Simulation summary

## nickel bismuthide (No. 63)
r2SCAN meta-GGA results
size of the Bi NMR quadrupolar coupling C_Q: 124 MHz
highest pure quadrupole resonance frequency of bismuth: 20.6 MHz

## ScNiSn (Pnma)
r2SCAN meta-GGA results
size of the Ni NMR quadrupolar coupling C_Q: 6.42 MHz
highest pure quadrupole resonance frequency of nickel: 3.54 MHz
principal component of the electric field gradient at the tin site: 11.8 ×10²¹ V/m²
EFG asymmetry parameter η at the Sn site: 0.15

## Hf2Ir5Ge (No. 55)
r2SCAN meta-GGA results
size of the Ge NMR quadrupolar coupling C_Q: 28.9 MHz
highest pure quadrupole resonance frequency of germanium: 4.52 MHz

## MgZrAl2 (P4/mmm)
r2SCAN meta-GGA results
size of the Zr NMR quadrupolar coupling C_Q: 2.65 MHz
highest pure quadrupole resonance frequency of zirconium: 0.794 MHz
principal component of the electric field gradient at the aluminum site: 2.47 ×10²¹ V/m²
EFG asymmetry parameter η at the Al site: 0.65
size of the Al NMR quadrupolar coupling C_Q: 8.75 MHz
highest pure quadrupole resonance frequency of aluminum: 2.46 MHz

## La2Ir4ZnP3 (No. 115)
r2SCAN meta-GGA results
size of the Zn NMR quadrupolar coupling C_Q: 0.534 MHz
highest pure quadrupole resonance frequency of zinc: 0.160 MHz

## LaCu2ZnGa (I-4m2)
r2SCAN meta-GGA results
size of the Cu NMR quadrupolar coupling C_Q: 11.6 MHz
highest pure quadrupole resonance frequency of copper: 6.06 MHz
principal component of the electric field gradient at the zinc site: 0.36 ×10²¹ V/m²
EFG asymmetry parameter η at the Zn site: 0.00
size of the Zn NMR quadrupolar coupling C_Q: 1.06 MHz
highest pure quadrupole resonance frequency of zinc: 0.319 MHz

## Ca5Cu2Ga (No. 140)
r2SCAN meta-GGA results
size of the Ga NMR quadrupolar coupling C_Q: 4.44 MHz
highest pure quadrupole resonance frequency of gallium: 2.22 MHz

## NiScF5 (No. 15)
r2SCAN+U results
size of the Sc NMR quadrupolar coupling C_Q: 29.7 MHz
highest pure quadrupole resonance frequency of scandium: 6.10 MHz